| compound | space group | method | remark | energy of mixing from AlCoNiCu and AlCoNiAg in the Pmmm structure [meV/atom] |
|---|---|---|---|---|
| Al4Co4Ni4Cu3Ag | Immm | HSE06 | doubtful | 5.226 |